Computed values

Ag1 Ce1 Cs1 Se3 [P2_1/m] | r2SCAN+rVV10 | occupied Ce 4f band center relative to the valence band maximum -1.15 eV | Se 4p orbital occupancy per atom 4.6 | occupied Se 4p band center relative to the valence band maximum -2.05 eV
I5 In2 K3 [C2/m] | r2SCAN+rVV10 | occupied I 5p band center relative to the valence band maximum -2.05 eV
Ag2Ga2TeS3 [C2] | DFT-r2SCAN | occupied Te 5s band center relative to the valence band maximum -10.88 eV | Te 5p orbital occupancy per atom 4.4 | occupied Te 5p band center relative to the valence band maximum -2.23 eV | S 3p orbital occupancy per atom 4.7 | occupied S 3p band center relative to the valence band maximum -3.24 eV
Ba1 Ce1 S3 [Pnma] | r2SCAN+rVV10 | occupied S 3p band center relative to the valence band maximum -1.24 eV
Cl7 Rb3 Th1 [Cm] | r2SCAN+rVV10 | occupied Cl 3p band center relative to the valence band maximum -1.50 eV
Cs2 I6 Pu1 [Fm-3m] | r2SCAN+U | occupied I 5p band center relative to the valence band maximum -1.20 eV
At1 In1 S1 [P2_1/c] | r2SCAN+rVV10 | occupied At 6p band center relative to the valence band maximum -1.26 eV
Br4 I2 Os1 Tl2 [C2/m] | r2SCAN+rVV10 | occupied I 5p band center relative to the valence band maximum -2.43 eV | Br 4p orbital occupancy per atom 5.3 | occupied Br 4p band center relative to the valence band maximum -2.90 eV
RbNaPuS3 [P21/m] | r2SCAN+rVV10 | occupied S 3p band center relative to the valence band maximum -1.74 eV
Br6 Cs1 Pa1 [R-3m] | r2SCAN+rVV10 | occupied Br 4p band center relative to the valence band maximum -1.42 eV
BiMnS2Br [C2/m] | DFT-r2SCAN | occupied S 3p band center relative to the valence band maximum -2.90 eV | Br 4p orbital occupancy per atom 5.6 | occupied Br 4p band center relative to the valence band maximum -2.87 eV
Ag1 Br5 Ca1 Tl2 [Cmc2_1] | r2SCAN+rVV10 | occupied Br 4p band center relative to the valence band maximum -2.13 eV